DFT results

The (1 1 1) surface plane of Mo1 W1 (space group Fd-3m, no. 227) (3.6 Å slab) was studied in r2SCAN+SOC, where its electronic DOS in a window of about ±0.2 eV centered on the Fermi energy equals 1.680 states/eV per atom.
Within r2SCAN, a (11-20) film of CoNiCu3 (about 7 Å thick, with Ir for the outermost Co) is found to have an electronic DOS in a window of about ±0.2 eV centered on the Fermi energy of 0.623 states/eV per atom, a DOS spin polarization near E_F of -38.97 % and a maximum atom-resolved spin moment of 1.977 μ_B.
The (0 1 0) surface plane of Co5 Ga6 Ni1 (space group Cmmm, no. 65) (12.0 Å slab) was studied in r2SCAN (remark: doubtful), where its electronic DOS in a window of about ±0.2 eV centered on the Fermi energy equals 0.405 states/eV per atom, its DOS spin polarization near E_F equals -5.57 % and its maximum atom-resolved spin moment equals 1.203 μ_B.
Within BEEF-vdW, the (0 1 0) surface plane of Au5 Ta1 (space group Amm2, no. 38) (8.4 Å slab) (remark: doubtful: the cells may differ in a second way, such as a distortion that only some of them made, so their differences needn't come from the stated change) is found to have an electronic DOS in a window of about ±0.2 eV centered on the Fermi energy of 0.488 states/eV per atom.
Within r2SCAN, the (1 1 0) surface plane of Al3 Co2 Cu1 (space group P4/mmm, no. 123) (10.0 Å slab) is found to have an electronic DOS in a window of about ±0.2 eV centered on the Fermi energy of 0.290 states/eV per atom, a DOS spin polarization near E_F of -9.39 % and a maximum atom-resolved spin moment of 1.273 μ_B.
Within vdW-DF3-opt2, the (1 1 1) surface plane of Hf6 N1 Zr2 (space group Fm-3m, no. 225) (20.6 Å slab) is found to have an electronic DOS in a window of about ±0.2 eV centered on the Fermi energy of 1.163 states/eV per atom.
The (1 1 0) surface plane of Al3 Ni1 Pt1 Ru1 (space group P4mm, no. 99) (4.3 Å slab) was studied in r2SCAN+rVV10, where its electronic DOS in a window of about ±0.2 eV centered on the Fermi energy equals 0.660 states/eV per atom.
The (0 1 0) surface plane of As1 Hg1 Sb1 Sn3 (space group P21/m, no. 11) (8.2 Å slab) was studied in HISS, where its electronic DOS in a window of about ±0.2 eV centered on the Fermi energy equals 0.254 states/eV per atom.